First-principles data

| Formula | Symmetry | Functional | Remark | Result |
|---|---|---|---|---|
| ZnNiGe2O6 | C2/c, No. 15 | r2SCAN+U | - | theoretical density 5.54 g/cm^3; ΔE vs. competing phases 46 meV atom⁻¹ |
| Sm2Tc2O6N | I4_1md, No. 109 | r2SCAN | 4f moments left out | magnetization M 0.00 μB/atom |
| Li8Fe3N6 | C2/c, No. 15 | r2SCAN | - | largest site-resolved magnetic moment 2.75 μB; spontaneous magnetization 0.00 T; absolute spin polarisation at the Fermi level 0.0 %; energy by which FM order is favored over the best competing order -388 meV per magnetic atom |
| RbS | P6_3/mmc, No. 194 | r2SCAN+rVV10 | - | formation enthalpy -1.10 eV/atom |